Simulation summary

At the optB86b-vdW level, (NO2)8TaSb7F48 (Immm, orthorhombic) shows a formation energy of -1.76 eV per atom. According to r2SCAN+rVV10, ZrBi2 (Pnnm, orthorhombic) has a formation energy of -0.39 eV per atom. At the DFT (r2SCAN) level, Ca2Pd2Sn (C2/c, monoclinic) shows a formation energy of -0.82 eV per atom. At the DFT (r2SCAN) level, LaMgGa3 (I-4m2, tetragonal) shows a formation energy of -0.56 eV per atom. At the hybrid DFT (HSE06) level, Ag3CuTa12O32 (P2) (no spin) shows a formation energy of -2.58 eV per atom. At the DFT (r2SCAN) level, SrGaAlS4 (Fddd, orthorhombic) shows a formation energy of -1.54 eV per atom. When MnSiO3 (P-1) is measured, the formation enthalpy is -1320.9 kJ/mol (298 K). At the r2SCAN+U level, rhodonite (MnSiO3) (P-1) shows a formation energy of -2.71 eV per atom. At the hybrid DFT (HSE06) level, ZnBeSi2N4 (P21) shows a formation energy of -1.05 eV per atom. According to r2SCAN+D4, Hf3Se2 (P6_3/mmc, hexagonal) has a formation energy of -1.11 eV per atom. According to hybrid DFT (HSE06), defect chalcopyrite HgIn2Te4 has a formation energy of -0.42 eV per atom. According to DFT (r2SCAN), Cs2SrF4 (I4/mmm) has a formation energy of -3.43 eV per atom. At the r2SCAN+rVV10 level, PZT 80/20 (Cm, monoclinic) shows a formation energy of -2.72 eV per atom. At the DFT (r2SCAN) level, BaCuScTe3 (Cmcm) (no spin) shows a formation energy of -1.36 eV per atom. At the DFT (r2SCAN) level, gadolinium monotelluride (Fm-3m, cubic) shows a formation energy of -1.56 eV per atom. According to DFT (r2SCAN), Sc2GaP (Cmcm, orthorhombic) has a formation energy of -1.18 eV per atom. According to DFT (r2SCAN), Si2BP (I-42d, tetragonal) has a formation energy of -0.21 eV per atom.